Computed values

| formula | symmetry | system | theory | result |
|---|---|---|---|---|
| triclinic LiZn5BeAl3As2S8 | P1 | P_S center | the study of a defect (r²SCAN, against HSE06's band edges) | defect's formation energy in mid-gap, under the growth that favours it 0.05 eV |
| cubic Pd3TeO6 | Ia-3 | - | HSE06 | theoretical least direct gap 0.58 eV |